MnZnAl$_2$ in P4/mmm was studied in r²SCAN, where its largest site-resolved magnetic moment equals 3.07 Bohr magnetons, its saturation magnetization equals 0.61 T, its spin polarization ratio at the Fermi energy (absolute value) equals 4 % and its energy of the lowest non-ferromagnetic order relative to the ferromagnetic state equals 53.9 meV per magnetic atom.